Simulation summary

compound & symmetry & functional & remark & net spin moment [μB/atom] \\
\hline
tetragonal BeCdO$_2$ & I$\bar{4}$2d, no. 122 & r2SCAN & - & 0.00 \\
tetragonal ErSiTi & P4/nmm, no. 129 & r2SCAN & 4f moments left out & 0.16 \\
triclinic Li$_7$O$_6$Ta & P1, no. 1 & r2SCAN & - & 0.00 \\
triclinic Tl$_2$Ni(H$_2$P$_2$O$_7$)$_2$·2H$_2$O & P$\bar{1}$, no. 2 & r2SCAN+U+rVV10 & the magnetic order is undecided & 0.06 \\
TlCu2TaS4 & Ama2 & r2SCANh & - & 0.00 \\
orthorhombic As$_3$CaNi$_4$ & Pnma, no. 62 & r2SCAN & - & 0.00 \\
tetragonal AlCuSe$_4$Sn & I$\bar{4}$, no. 82 & r2SCAN+rVV10 & - & 0.00 \\
orthorhombic Ge$_2$IrY & Immm, no. 71 & r2SCAN & - & 0.00 \\
orthorhombic Dy$_3$Fe$_6$Ge$_5$ & Immm, no. 71 & r2SCAN & 4f moments left out & 0.00 \\
Cu2GaBS4 & I-42m & r2SCAN+rVV10 & - & 0.00 \\
orthorhombic barium monoferrite & Cmc2$_1$, no. 36 & r2SCAN+U & - & 0.00 \\
hexagonal InNi$_5$ & P6/mmm, no. 191 & r2SCAN & - & 0.39 \\
tetragonal CdMgSe$_2$ & P$\bar{4}$m2, no. 115 & r2SCAN+rVV10 & - & 0.00 \\
hexagonal Al$_5$HO$_8$ & P6$_3$mc, no. 186 & r2SCAN & - & 0.00 \\
anti-CdI2-type dititanium oxide & - & r2SCAN & - & 0.00 \\
LuZnFeO4 & R3m & HSE06 & - & 0.00 \\